Simulation summary

BLYP run on L12 TiAl3 (Pm-3m), (111) surface, 4.6 Å film finished: WF = 3.95 eV